Calculated properties

compound  symmetry  method  GH [GPa]  Young's modulus (Voigt–Reuss–Hill average) [GPa]  Poisson's ratio (Voigt–Reuss–Hill average)  polycrystalline longitudinal sound velocity [km s⁻¹]  S-wave velocity of the polycrystalline material [km s⁻¹]  elastic Debye temperature θD [K]
TiNbW₂N₄  Pmm2, orthorhombic  MACE-MPA-0 (machine-learned potential)  157.2  414.4  0.318  7.101  3.671  567.1